{"compound": "KMnCl3", "space_group": "P21/m", "method": "MACE-MPA-0 (machine-learned potential)", "remark": "not the ground state", "bulk elastic modulus [GPa]": 13}
{"compound": "PbSe2", "space_group": "I4/mcm", "system": "Cl_Se center, 1/16 substitution", "method": "PET-OMat-S (machine-learned potential)", "substitution energy [eV]": -0.46}